formula	symmetry	system	method	enthalpy of solution of Fe [eV]	Fe solution enthalpy at saturation [eV]	Fe solute misfit volume ΔV [Å³]
ordered Hf0.5Ti0.5C	R-3m, no. 166	dilute Fe dopant	r2SCAN meta-GGA	2.20	2.20	-3.0
Hf4TaN4	I4/m	dilute Fe solute	r2SCAN meta-GGA	1.78	1.97	-2.2